## Sc2IrNi3 (R-3m)
DFT (r2SCAN) results
resistivity from phonons at 300 K (in the basal plane): 30.79 μΩ cm
resistivity from phonons at 300 K (along c): 32.65 μΩ cm
electron-phonon coupling constant λ: 0.393
electrons' mean free path at 300 K: 4.051 nm

## tetragonal CuRu4Nb3 (I4/mmm, tetragonal)
DFT (r2SCAN) results
resistivity from phonons at 300 K (in the basal plane): 30.15 μΩ cm
resistivity from phonons at 300 K (along c): 29.52 μΩ cm
electron-phonon coupling constant λ: 0.503
electrons' mean free path at 300 K: 20.36 nm

## ZnRh2Pt (I4/mmm)
DFT (r2SCAN) results
resistivity from phonons at 300 K (in the basal plane): 51.29 μΩ cm
resistivity from phonons at 300 K (along c): 54.87 μΩ cm
electron-phonon coupling constant λ: 0.422
electrons' mean free path at 300 K: 4.617 nm

## Ta2AuAl (P4/mmm)
DFT-PBEsol results
remark: doubtful
resistivity from phonons at 300 K (in the basal plane): 14.55 μΩ cm

## tetragonal RuIr3 (P4/mmm, tetragonal)
DFT-PBEsol results
resistivity from phonons at 300 K (in the basal plane): 5.573 μΩ cm
resistivity from phonons at 300 K (along c): 6.188 μΩ cm
electron-phonon coupling constant λ: 0.447
electrons' mean free path at 300 K: 7.662 nm

## tetragonal Cu2RuTi (P4/mmm, tetragonal)
DFT (r2SCAN) results
resistivity from phonons at 300 K (in the basal plane): 15.29 μΩ cm
resistivity from phonons at 300 K (along c): 12.13 μΩ cm
electron-phonon coupling constant λ: 0.090
electrons' mean free path at 300 K: 28.16 nm

## IrZnGa (P-62m)
DFT (r2SCAN) results
resistivity from phonons at 300 K (in the basal plane): 19.73 μΩ cm
resistivity from phonons at 300 K (along c): 42.34 μΩ cm
electron-phonon coupling constant λ: 0.562
electrons' mean free path at 300 K: 5.800 nm

## Hf3CN2 (P-3m1)
DFT (r2SCAN) results
resistivity from phonons at 300 K (in the basal plane): 13.91 μΩ cm
resistivity from phonons at 300 K (along c): 14.59 μΩ cm
electron-phonon coupling constant λ: 0.654
electrons' mean free path at 300 K: 6.524 nm

## tetragonal SnZnZr4 (I422, tetragonal)
DFT (r2SCAN) results
resistivity from phonons at 300 K (in the basal plane): 94.03 μΩ cm
resistivity from phonons at 300 K (along c): 35.90 μΩ cm
electron-phonon coupling constant λ: 0.500
electrons' mean free path at 300 K: 3.030 nm

## tetragonal Pd4Sc3Y (P4/mmm, tetragonal)
DFT (r2SCAN) results
resistivity from phonons at 300 K (in the basal plane): 13.28 μΩ cm
resistivity from phonons at 300 K (along c): 15.31 μΩ cm
electron-phonon coupling constant λ: 0.397
electrons' mean free path at 300 K: 6.649 nm

## tetragonal AlRuTa (I4mm, tetragonal), at the lattice parameters of MoRuAl
DFT (r2SCAN) results
resistivity from phonons at 300 K (in the basal plane): 57.43 μΩ cm
resistivity from phonons at 300 K (along c): 47.14 μΩ cm
electron-phonon coupling constant λ: 0.820
electrons' mean free path at 300 K: 3.288 nm

## hexagonal AlZr2C (P63/mmc, hexagonal), at the lattice parameters of Ta2AlC
DFT-PBEsol results
resistivity from phonons at 300 K (in the basal plane): 35.33 μΩ cm
resistivity from phonons at 300 K (along c): 70.69 μΩ cm
electron-phonon coupling constant λ: 0.985
electrons' mean free path at 300 K: 3.474 nm